Na4Ti5O12 in C2/m / r²SCAN / convex hull distance ΔE_hull: 19 meV per atom / energy of cohesion: 5.91 eV per atom / mass per unit volume: 3.56 g/cm3
Hg-1223 (Ba2Ca2Cu3HgO8) / r²SCAN / electron eff. mass (ab plane): 0.61 mₑ / electron m* (∥ c): 7.2 mₑ